First-principles data

## outward diffusion of H at the N-terminated ε-TaN(10-11) surface, 1.2 H atoms/nm², from its most stable site 2.15 to 4.3 Å deep to that up to 2.15 Å deep
RPBE on rescaled rev-vdW-DF2 geometries results
remark: not checked against measurements; the saddle leads to a state with a displaced host atom; not the effective barrier, as the route passes a lower minimum that would trap the atom
energy of the saddle point relative to the starting site, without zero-point energy: 0.91 eV

## Si (P63/mmc), hexagonal-diamond structure, in tension along [2-1-10], other stresses relaxed
r2SCAN results
lateral strain ε_lat parallel to [0001] at 15% axial extension: -1.9 %
lateral strain ε_lat parallel to [0001] at 17.5% axial extension: -2.3 %
lateral strain ε_lat parallel to [0001] at 20% axial extension: -2.7 %
lateral strain ε_lat parallel to [0001] at 22.5% axial extension: -3.3 %
lateral strain ε_lat parallel to [0001] at 25% axial extension: -3.9 %
lateral strain ε_lat parallel to [0001] at 25.6% axial extension: -4.0 %

## reaction SiHCl3* → SiCl3* + H* on Si-terminated PtSi(011) (axes b < a < c) precovered with 3.8 CH3 per nm², periodic surface cell of 1.58 square nanometres
RPBE//rev-vdW-DF2 results
remark: the reactant is unbound in this method, so this means little
forward barrier Ea,fwd, referenced to the adsorbed reactant: 0.25 eV

## Ge(111) surface with each topmost Ge atom bonded to one H atom, etch step (*Ge)GeHF2 + HCl(g) → *GeH + GeHClF2(g) (HCl breaking the last Ge-Ge back bond), lateral cell size: 1.25 nm²
r2SCAN+rVV10 results
remark: not checked against measurements
reactant adsorption energy (negative if bound): -0.27 eV
ΔE_rxn with reactants and products at infinite separation: -0.01 eV
energy of the adsorbed products relative to the separated reactants: -0.20 eV
energy required to desorb the volatile reaction product: 0.19 eV

## amorphous In-Ga oxide (In:Ga = 1:2), Ga atom (bonded to 4 O; to 5 O without the defect; 2.89 Å from the defect) at an O vacancy holding one H (charge +1; as H on metal; the missing O was bonded to 3 Ga; nearest metals Ga at 1.6 Å, Ga at 2.8 Å, Ga at 2.9 Å, In at 3.1 Å and Ga at 3.5 Å)
r2SCAN results
remark: not checked against measurements; a learned potential made the glass; without the cell's charged background, about 0.2 eV higher per unit of positive charge; with the core hole its sign may differ
initial-state chemical shift of the Ga 1s binding energy from its mean in the defect-free film: 0.60 eV
initial-state Ga 1s core-level binding energy shift relative to the same atom in the defect-free structure: 0.22 eV

## monoclinic HfO2, defect pair of an In substitutional on Hf and an In substitutional on Hf, minimum-energy configuration at every charge state
r2SCAN results
remark: not checked against measurements
lowest eigenvalue of the elastic dipole tensor in charge state 0 (positive for lattice expansion): 1.9 eV
intermediate eigenvalue of the elastic dipole tensor in charge state 0 (positive for lattice expansion): 9.6 eV
elastic dipole tensor, max. principal value (q = 0, > 0 for expansion): 15.1 eV

## non-crystalline Ga-Zn oxide of metal composition Ga:Zn = 1:5, Zn atom (neighbours O at 1.92, 1.99 and 2.03 Å; H at 1.71 Å; nearest metal Zn at 2.93 Å; 1.71 Å from the defect) at an O vacancy holding one H (charge 0; as H on metal; the missing O was bonded to 5 Zn; nearest metals Zn at 2.0 Å, Zn at 2.2 Å, Zn at 2.2 Å, Zn at 2.4 Å and Zn at 2.5 Å)
HSE06 on r2SCAN geometries results
remark: not checked against measurements; a learned potential made the glass; it may ionize in a larger cell; the isotropic part lacks core polarization; this form is never the stable one in HSE06
isotropic part of the ⁶⁷Zn hyperfine interaction: 16.4 MHz
smallest-magnitude principal value of the ⁶⁷Zn hyperfine tensor: 15.1 MHz
⁶⁷Zn hyperfine principal value (intermediate in magnitude): 15.2 MHz
⁶⁷Zn hyperfine principal value (largest in magnitude): 18.9 MHz

## α-In2Se3-type monolayer of Al2Se3 at the transition state of uniform reversal with its dipole opposite to the polar form's, polar form with fourfold metal below and sixfold above, applied vertical field D/ε0, positive upward, atoms fixed
PBEsol results
remark: not checked against measurements
energy difference E − E(polar) under a 2 V/nm external field: 28.23 meV per 5-atom cell

## WS2, recoiling W atom, 2H polytype, bonded to 6 S, 150-atom cell at 0 K, at r2SCAN+rVV10's lattice, kicked about 3° off [10-10], 65° from pointing at a bonded neighbour, on a line that passes 1.4 Å from the W atom 2.8 Å ahead, one trajectory after a recoil of 35.7 eV
r2SCAN molecular dynamics results
kinetic energy of the primary knock-on atom at 8.59 fs: 32.64 eV
kinetic energy of the primary knock-on atom at 12.48 fs: 30.00 eV
kinetic energy of the primary knock-on atom at 18.64 fs: 25.92 eV
kinetic energy of the primary knock-on atom at 27.71 fs: 18.63 eV
kinetic energy of the primary knock-on atom at 43.44 fs: 5.12 eV
kinetic energy of the primary knock-on atom at 62.55 fs: 0.63 eV

## (001)-(2×1) surface of Si, clean away from the reaction site, reaction F* + H* → HF(g) (recombinative desorption) at facing atoms of two dimer rows (Si-F and Ge-H), 2.36 nm² simulation cell
RPBE//r2SCAN+rVV10 results
remark: not checked against measurements; a bare dimer is flat rather than buckled in some state; a state with two lone dangling bonds may have a lower, spin-polarized form
ΔE_rxn (separated products): 1.67 eV

## the reaction COOH* → CO2* + H* on Al-terminated Ni2Al3(10-11)
harmonic transition-state theory on optB88-vdW//rev-vdW-DF2 results
remark: the same calculation in rev-vdW-DF2 missed its lab check on barriers
log10 of the forward rate coefficient in s⁻¹ at 200 °C: 4.2
log10 of the forward rate coefficient in s⁻¹ at 300 °C: 5.7
log10 of the forward rate coefficient in s⁻¹ at 400 °C: 6.7
300 °C reverse rate constant per site at unit coverages, log10(k/s⁻¹): -3.4

## non-crystalline In-Zn oxide of metal composition In:Zn = 1:1, Zn atom (bonded to 4 O; 3.09 Å from the defect) at an O vacancy holding one H (charge -1; as H on metal; the missing O was bonded to 1 In and 2 Zn; nearest metals Zn at 1.7 Å, In at 1.9 Å, Zn at 2.0 Å, Zn at 3.1 Å and Zn at 3.4 Å)
r2SCAN results
remark: such values missed their lab check; a learned potential made the glass; it may ionize in a larger cell; metals trap two of the electrons, and in HSE06 such forms are almost never as stable as charge +1
nuclear quadrupole coupling constant C_Q of ⁶⁷Zn: -29.7 MHz
electric field gradient asymmetry parameter: 0.21

## Hf0.5Zr0.5O2 in space group Pca2₁ (No. 29), polar-phase (011) in-plane lattice, ε∥ = -3%, this phase in its lowest-energy epitaxial orientation, single quasirandom Hf16Zr16O64 supercell
HSE06 on r2SCAN+rVV10 geometries results
remark: not checked against measurements
theoretical Eg: 5.65 eV

## ordinary Si-O bond near the interface of HfO2 with Si(001), 0.4 Å into the Si from interface 1, the upper (001) face of Si against HfO2, total charge 0, reaction: Si-O + H2 → Si-H + H-O
r2SCAN + transition-state theory with a kT/h prefactor results
remark: one path at one site in one model; not checked against measurements
log10(kf/s⁻¹) with zero-point energy correction at 125 °C: -14.5
log10(kf/s⁻¹) with zero-point energy correction at 400 °C: -3.1

## silicon vacancy (V_Si) in the vicinity of the Si(001)-Al2O3 interface, 0.2 Å into the Si from interface 1, the upper (001) face of Si against Al2O3, at a site bonded to 2 O + 2 Si
HISS results
remark: one site in one model; one charge is only metastable; includes a wider rearrangement of the stack; the carrier is trapped on other atoms nearby; its rebonding leaves an atom further out short of a bond; not converged with the cell's size; the same calculation in HSE06 missed its lab check
ε(-1/-2) − E_VBM, Si: 1.78 eV

## H at a regular Si–Si bond near the interface of SiO2 on Si0.5Ge0.5(001) held at the Si lattice constant by strain, Si0.5Ge0.5 side of interface 1, d = 1.6 Å
HSE06 results
remark: one site in one model; its depth differs with its charge; this method missed its lab check
isotropic 73Ge hyperfine parameter at the most spin-polarized atom in charge state 0: -141.0 MHz

## clean Al(111), surface Al atom (bonded to 9 Al, and to Zr of the adsorbate; 0.1 Å above the adsorbate-free surface's top heavy atom; one of 2 alike) beside intact adsorbed Zr(NMe2)4, θ = 0.91 nm⁻²
r2SCAN+rVV10 results
smallest bond length d(Al–Al): 2.81 Å
longest Al–Al bond length: 2.86 Å
Al–Zr bond length to the adsorbate: 3.11 Å

## InGaZnO4 (P2/m, #10), Rh substitutional on Ga, Ga and Zn ordered in rows, charge 0, spin 1, about Cs symmetry, nucleus: O with 1 Ga at 1.87 Å, 2 Zn at 1.97 to 2.25 Å and 1 Rh at 2.05 Å, 2.05 Å from the atom with the most spin, mean of 2 alike
HSE06 results
¹⁷O hyperfine coupling (Axx + Ayy + Azz)/3: -28.5 MHz
anisotropic ¹⁷O hyperfine coupling constant b (A∥ = a + 2b): -6.31 MHz
nuclear quadrupole coupling constant of ¹⁷O: 5.38 MHz
asymmetry parameter η: 0.42
spin-up minus spin-down electron count in the atom's Voronoi cell: 0.143 electrons
s-projected spin magnetization within the atom's PAW sphere: 0.007 electrons

## reactant complex of the gas-phase protolysis Sc(acac)3 + HI → Sc(acac)2I + Hacac, singlet; Hacac: acetylacetone (enol), acac: acetylacetonate
ωB97X-D3(BJ) results
separation of the hydrogen and oxygen atoms between which the reaction forms a bond: 1.09 Å
Mayer bond index of the H-O bond that the reaction creates: 0.62

## F atom on the mixed Al/Ir-terminated IrAl(110) surface carrying 15.6 extra Al per nm², periodic surface cell of 1.02 square nanometres
rev-vdW-DF2 results
remark: the surface itself rearranges
d(F_ads–Al_surf), shortest: 1.68 Å

## a free-standing (11-20) film of 10 cation layers cut from wurtzite (P63mc) AlN, with 4 H2O taken up on each face per 27 Å² cell
one-shot HSE06 on r2SCAN+rVV10 orbitals and geometries results
remark: not checked against measurements; some molecules are loosely bound and turn easily; sensitive to the arrangement of H
IE shift vs. bare film (from bulk Ev, avg. of both faces): -0.23 eV

## Pd in the Mo Σ17 (530)[001] symmetric tilt GB (bcc), solute at the most compressed Mo site of the GB, 1 atom per 0.87 nm²
r2SCAN results
remark: this method missed its lab check
segregation energy ΔE_seg from a bulk Mo substitutional site (negative if bound): -0.79 eV

## F-43m GaAs host with zirconium incorporated at 1.56% of the gallium lattice positions (3.4×10²⁰ cm⁻³), neutral dopants on a regular lattice, r2SCAN cell of the dopant-free crystal, SOC off
TASK on r2SCAN geometries results
remark: not checked against measurements
theoretical band gap Eg of the undoped host: 1.543 eV

## HCl* on CoSi2(111) (Si-terminated) with 10.8 H per nm² pre-adsorbed, periodic surface cell of 1.12 square nanometres
rev-vdW-DF2 results
intra-adsorbate Cl–H bond length: 1.31 Å

## reactant complex of the gas-phase protolysis NiCp2 + CH3C(O)OH → Ni(CH3C(O)O)Cp + CpH, 2S+1 = 3
PW6B95-D3(BJ)//ωB97X-D3(BJ) results
remark: not checked against measurements
ΔH(298 K) relative to separated reactants: -17.4 kJ/mol

## non-crystalline In-Zn oxide of metal composition In:Zn = 2:1, Zn atom (bonded to 4 O; to 5 O without the defect; 2.24 Å from the defect) at an O vacancy holding one H (charge +1; as H on metal; the missing O was bonded to 3 In and 1 Zn; nearest metals In at 2.0 Å, Zn at 2.2 Å, In at 2.2 Å, In at 2.7 Å and Zn at 3.3 Å)
HSE06 on r2SCAN geometries results
remark: such values missed their lab check; a learned potential made the glass
nuclear quadrupole coupling constant C_Q of ⁶⁷Zn: 27.1 MHz

## a-SiO2 with 4.1 F atoms/nm², etch step (*O)3SiF + FNO(g) → (*O)2SiF2 + *ONO (FNO breaking the Si-O back bond), Si site, starting coordination 1 F (1.56 Å) + 3 O (1.61, 1.62, 1.64 Å), rupture of the 1.64 Å bond, lateral cell area 1.45 nm²
transition-state theory on HSE06-D3(BJ)//r2SCAN+rVV10 results
remark: r2SCAN+rVV10 missed its lab check on barriers; a lower path may exist; one patch of a glass that a learned potential made; one site of one small amorphous model; the surface is metastable, as it has a lower form
log10 of the rate of passage through the TS in s⁻¹ per free site from the gas-phase reactant at 1 Torr and 25 °C: -8.8
log10 of the rate of passage through the TS in s⁻¹ per free site from the gas-phase reactant at 1 Torr and 250 °C: -4.5
log10 of the rate of passage through the TS in s⁻¹ per free site from the gas-phase reactant at 1 Torr and 600 °C: -2.0
log10 of the elementary-step rate constant in s⁻¹ from the adsorbed state at T = 25 °C: -0.3
log10 of the elementary-step rate constant in s⁻¹ from the adsorbed state at T = 250 °C: 5.1

## GeH4 adsorbed on fluorinated rutile SnO2(110) with 4.7 terminal and 4.7 bridging F per nm², molecular adsorption, coverage 0.78 nm⁻²
rev-vdW-DF2//r2SCAN+rVV10 results
remark: not checked against measurements; depends on the slab's thickness; at best metastable, as a reacted form is lower in r2SCAN+rVV10
adsorbate binding energy Eb (more negative = stronger binding): -0.19 eV

## 4H-SiC, defect pair of antisite Si on the C sublattice and a Cl substitutional on C, 4H polytype, charge +2, Cs symmetry, local vibrational mode: the 2nd highest of 2, in a phonon gap
r2SCAN results
remark: its lab check passed, but had no case like this
change in harmonic wavenumber when the defect's silicon-28 atom is replaced by silicon-30: -10.2 cm-1

## homogeneous gas reaction in which Ru(CH2CHCHCH2)(CO)2 oxidatively adds CH4 to afford RuH(CH2CHCHCH2)(CH3)(CO)2
ωB97X-D3(BJ) results
remark: a species has a lower, rearranged form; the path may end in a higher isomer of the product
Hirshfeld (stockholder) charge of ruthenium in the product: 0.33 e

## Ni(111) with an adatom, reaction NiCl2(CO)* → NiCl2(CO)(g) at the added Ni atom (originally bonded to 3 Ni), in-plane supercell area: 1.30 nm2
rev-vdW-DF2//r2SCAN+rVV10 results
remark: not checked against measurements; a state may be metastable; another spin state is close in energy
desorption energy (E_des) of the etch product: 3.92 eV

## clean AlAs(110), reaction As(CH3)3(g) → As(CH3)2* + CH3* (dissociative adsorption; As(CH3)2 goes to the As atom and CH3 to the Al atom) at two bonded surface atoms (bare Al and bare As), 1.36 nm² cell
r2SCAN+rVV10 results
remark: this method missed its lab check on barriers
reaction barrier with respect to the adsorbed initial state: 2.02 eV
barrier height measured from the separated reactants: 0.64 eV
backward energy barrier: 1.81 eV